First-principles data

In2Ti2O7 (C2/m), ion: H, by: interstitial, directions: 1 / a search for hops corrected in HSE06 (with a learned potential, which alone relaxed some or all structures) / hydrogen interstitial migration energy along the most favorable pathway (HSE06) 0.538 eV